DFT results

Al<sub>3</sub>Cu<sub>2</sub> (space group P-3m1), off-center N_Cu
functional: r2SCAN + defect scattering theory
remark: not checked against measurements
residual resistivity in the dilute limit (averaged over directions): 31.3 μΩ cm per at.%
residual resistivity in the dilute limit (along a): 28.0 μΩ cm per at.%
residual resistivity in the dilute limit (along c): 37.9 μΩ cm per at.%

non-crystalline Al<sub>2</sub>O<sub>3</sub> with 7.2 surface OH groups per square nanometer, inhibitor layer of benzenethiol (bound by PhSH + OH* → C6H5S* + H2O), 1.11 nm² periodic slab model
functional: HSE06-D3(BJ)//r2SCAN+rVV10
remark: r2SCAN+rVV10 missed its lab check on layers' densities and losses; one patch of a glass that a learned potential made; the full layer is unfavourable at 200 °C and 100 Pa; the slab has a lower form
saturation coverage (until sites run out or further molecules gain over 0.6 eV less than the first): 3.6 molecules per nm²

3C-silicon carbide (space group F-43m), substitutional lanthanum on the silicon site
functional: HSE
remark: a further charge may be stable; not checked against measurements
lowest stable charge: -1 e

boron nitride (BN) (space group P6<sub>3</sub>/mmc), (10-10) cleavage, layered hexagonal structure
functional: r2SCAN+rVV10
remark: this method missed its lab check; leaves out plastic flow and lattice trapping
Griffith mode-I fracture toughness (lowest over the crack front's directions): 0.78 MPa m^0.5
Griffith mode-I fracture toughness (highest over the crack front's directions): 1.91 MPa m^0.5

hydroxyl-covered monoclinic ZrO<sub>2</sub>(-111) with a bridging OH density of 4.5 × 10¹⁴ cm⁻², C atom (in C3H5O2; bonded to 2 O and C) of reacted EtCOOH (split into C3H5O2 (on Zr) and H (on O)), areal coverage of 0.75 per square nanometer
functional: HSE06 ΔSCF on r2SCAN+rVV10 geometries
remark: its lab check passed, but had no case like this; other products may be lower; less sure, as electrons probably drifted into a level that the hole pulls down
core-level C 1s binding energy (from the vacuum level of the adsorbate-free surface, calibrated to one measured line): 293.40 eV

pristine TiN(100), reaction RuCp2 → C10H9Ru* + H* (by C-H scission, with the H going to the surface's N; RuCp2 = bis(cyclopentadienyl)ruthenium) at a full inhibitor layer of bis(dimethylamino)dimethylsilane (bound by SiMe2(NMe2)2 → SiC4H12N* + C2H6N*; 1.1 per nm²), less one molecule per cell,, 1.78 nm² periodic slab model
functional: rev-vdW-DF2//r2SCAN+rVV10
remark: not checked against measurements
transition-state energy (relative to the separated reactants): 0.29 eV
activation barrier (from the adsorbed state): 0.98 eV
shift of the transition-state energy by the inhibitor (inhibited less uninhibited surface, each at its best site): -0.13 eV
reaction energy (from the separated reactants to the adsorbed products): 0.04 eV

copper dialuminide (CuAl<sub>2</sub>) (space group I4/mcm), freestanding 0.57-nm-thick (110)-oriented thin film, 5-layer slab, Al-terminated on both sides, outermost Al–Al interlayer spacing 1.35 Å before relaxation, ordered O adlayer on the top surface at 4.9 atoms/nm², transport along [001] at 300 K
functional: r²SCAN
remark: not checked against measurements
ballistic conductance per width (Fermi level shifted by -0.2 eV): 2.19 G₀/nm
ballistic conductance per width (Fermi level shifted by -0.1 eV): 2.23 G₀/nm
ballistic conductance per width (Fermi level shifted by +0.1 eV): 3.55 G₀/nm
ballistic conductance per width (Fermi level shifted by +0.2 eV): 4.29 G₀/nm

Cu (111), bare, bis(cyclopentadienyl)dimethylhafnium adsorbed, 0.88 nm² periodic slab model
functional: r2SCAN+rVV10
shortest distance from the molecule's H to the surface's Cu: 1.99 Å
net Bader charge of the adsorbed molecule: 0.03 e

ring ligand loss from adsorbed Ti(cyclo[CCHCHCHCHCH]) to give Ti* and cyclo[CCHCHCHCHCH]* on the Al termination of Al<sub>3</sub>Ti(110)
functional: r2SCAN+rVV10//rev-vdW-DF2
remark: the same calculation in rev-vdW-DF2 missed its lab check; may include the slab's own magnetism; the saddle has no imaginary mode on a rigid slab; the program warned about an electronic state
activation barrier from the adsorbed reactant: 1.91 eV

tungsten disilicide (WSi<sub>2</sub>) (space group I4/mmm), phosphorus interstitial
functional: r2SCAN + defect scattering theory
remark: not checked against measurements; only the initial slope, as a whole at.% may add far less; may not be converged with the cell's size; a host atom left its site as it relaxed
residual resistivity in the dilute limit (averaged over directions): 84.2 μΩ cm per at.%
residual resistivity in the dilute limit (along a): 81.3 μΩ cm per at.%
residual resistivity in the dilute limit (along c): 89.9 μΩ cm per at.%

first transition state in the aqueous cleavage of the Si-O bond of Si(OH)F2-OSiH3 (a cluster model of SiO2) by two HF, 3 further explicit waters, etchant at 1 mol/L, its parts already together, associative path; at this point: Si-F forms
functional: B3LYP-D4/C-PCM
Si-O distance (bond to the leaving group): 1.614 Å
magnitude of the imaginary frequency: 171 cm-1
Si-F distance (forming bond): 2.240 Å
angle between the forming bond and the bond to the leaving group: 83 degrees

amorphous indium gallium zinc oxide with an atomic ratio of In:Ga:Zn = 2:2:1, Ga atom (bonded to 4 O at 1.80 to 1.85 Å), quenched structure 2, no defects
functional: LAK on r2SCAN geometries
remark: such values missed their lab check; a learned potential made the glass
quadrupole coupling C_Q of ⁷¹Ga: -15.1 MHz

reaction Rh(Me-amd)(CO)2* + H* → Rh(CO)2* + HMe-amd* on Si-terminated MnP-type RhSi(011) (axes b < a < c), HMe-amd: N,N'-dimethylacetamidine, Me-amd: N,N'-dimethylacetamidinate
functional: r2SCAN+rVV10//rev-vdW-DF2
remark: this method puts whole depositions too far uphill
reaction energy (each species adsorbed separately): -0.52 eV

wurtzite Al0.67Sc0.33N with In on 16.7% of the cation sites, stress-free, one quasi-random Al24Sc16In8N48 cell, single domain
functional: r²SCAN
remark: the same calculation in r2SCAN+rVV10 missed its lab check
piezoelectric constant d33: 18.7 pm/V
piezoelectric constant d31: -7.1 pm/V
piezoelectric constant d15: -3.0 pm/V
piezoelectric constant d33,f of a clamped film (along c): 10.33 pm/V

amorphous indium gallium zinc oxide with an atomic ratio of In:Ga:Zn = 1:1:4, O atom (bonded to 4 Zn; 2.08 Å from the defect) at interstitial H (charge +1; as a hydroxyl; nearest metals Zn at 2.3 Å, Zn at 2.4 Å, Zn at 2.5 Å, Zn at 2.6 Å and In at 2.7 Å)
functional: r²SCAN
remark: not checked against measurements; a learned potential made the glass; without the cell's charged background, about 0.2 eV higher per unit of positive charge; with the core hole its sign may differ
initial-state O 1s binding-energy shift (relative to its element's mean in the defect-free film): -0.47 eV
initial-state O 1s binding-energy shift (relative to the same atom without the defect): 0.11 eV

Mo(CO)6/Mo(321)
functional: r2SCAN+rVV10//rev-vdW-DF2
remark: the same calculation in rev-vdW-DF2 missed its lab check on binding energies; some starts fell apart, so it may be short-lived
harmonic free energy of adsorption at 10 Pa (200 °C): -4.52 eV
harmonic free energy of adsorption at 10 Pa (300 °C): -4.19 eV
harmonic free energy of adsorption at 10 Pa (400 °C): -3.87 eV

clean AlAs(001)-c(4×4)β surface, reaction 2 As (top layer) → As2(g) + a dimer vacancy (desorption of a group V dimer) at the two atoms of one dimer (bare As and bare As), at the center dimer of a dimer block, 1.28 nm² supercell
functional: r2SCAN+rVV10
remark: for the first to leave a perfect terrace
zero-point correction to the reaction energy (to the separated products): -0.05 eV

P⁺ + SiH<sub>3</sub> + 2e⁻ product channel in the electron ionization of gas-phase P(SiH<sub>3</sub>)
functional: CCSD(T)//ωB97X-D3(BJ)
remark: not checked against measurements
thermochemical threshold energy at 0 K: 13.02 eV

Si(111) with a full layer of F, one on each top Si atom, etch step (*Si)3Si• + CH2F2(g) → (*Si)3SiF + CH2F(g) (the dangling bond taking F from CH2F2), in-plane supercell area: 1.15 nm2
functional: RPBE//r2SCAN+rVV10
remark: r2SCAN+rVV10 missed its lab check on barriers; its electronic state is in doubt; semilocal DFT tends to lower or remove radicals' barriers
activation barrier (from the adsorbed state): 0.82 eV
transition-state energy (relative to the separated reactants): 0.87 eV
reverse barrier (from the adsorbed products): 1.22 eV
overall barrier (largest rise from any state to a later one, desorption included): 0.87 eV

H interstitial in amorphous In-Ga-Zn-O (In:Ga:Zn = 3:1:2), model 1 (168 atoms/cell)
functional: HISS + transition-state theory with r2SCAN prefactors
remark: a learned potential made the glass; the activation energy is too high, to judge by measurements
activation energy of the defect's diffusivity (charge +1, 100 to 400 °C): 0.93 eV
log10 of the diffusivity's Arrhenius prefactor in cm²/s (charge +1, 100 to 400 °C): -2.6

CaAl<sub>2</sub> (space group Fd-3m), calcium self-interstitial
functional: r²SCAN
remark: not checked against measurements; its lowest form is Ca on Al's site plus Al interstitial
effective formation energy (stoichiometric crystal at 300 °C): 4.36 eV
binding energy (positive if they attract) (Ca on Al's site and Al interstitial): 0.66 eV

arsenic triselenide (As<sub>2</sub>Se<sub>3</sub>) (space group C2/m), oxygen interstitial, Δμ<sub>i</sub> = 0 for all elements, relative to the elemental phases
functional: r2SCAN+rVV10 with HSE06 band edges
remark: a lower state may be missing; not checked against measurements
formation energy with Fermi level in mid gap: -0.61 eV
most stable charge with Fermi level in mid gap: 0.00 e

t-phase Hf<sub>0.5</sub>Zr<sub>0.5</sub>O<sub>2</sub> (P42/nmc) with 18.8% Y (cation-site basis) and 4.69% compensating O vacancies (O-site basis), unstressed, disorder represented by a single Hf<sub>13</sub>Zr<sub>13</sub>Y<sub>6</sub>O<sub>61</sub> quasirandom cell
functional: DFT-LDA
remark: the same calculation in r2SCAN+rVV10 missed its lab check; the polar phase is strongly distorted; a more distorted form of the stress-free polar phase is lower; the tetragonal cell is distorted, and is tetragonal only on average; nearer to cubic than to tetragonal
energy relative to the polar Pca21 phase: -86.2 meV per formula unit

gaseous ZnCl2(CO), name: carbonyldichlorozinc
functional: CCSD(T)//ωB97X-D3(BJ)
remark: not checked against measurements
vertical ionization energy: 11.39 eV
adiabatic ionization energy: 10.71 eV
vertical electron affinity: 0.01 eV
adiabatic electron affinity: 1.24 eV
anion vertical detachment energy: 2.17 eV